an O vacancy near the interface of nitrided SiO2 on the polar faces of 4H-SiC (2.0 Å into the amorphous SiO2 from interface 1, the Si face, (0001), of 4H-SiC against nitrided SiO2, at a site bonded to 2 Si) was studied in TASK (remark: one site in one model; shallow levels aren't counted; probably a metastable form), where its equilibrium defect charge at E_F − E_V = 0, referenced to the 4H-SiC valence band equals 2 e.